* aminated monoclinic HfO2(001), with 3.8 bridging NH2 and 3.8 bridging OH per nm², F atom (bonded to N of the surface) of reacted F2 (split into F (on N) and F (on Hf)), coverage 0.95 per nm²: r2SCAN ΔSCF on r2SCAN+rVV10 geometries (remark: its lab check passed, but had no case like this; the surface is metastable, as it has a lower form; other products may be lower; less sure, as electrons probably drifted into a level that the hole pulls down) BE(F 1s) relative to E_vac of the surface prior to adsorption (single-line experimental calibration) 691.42 eV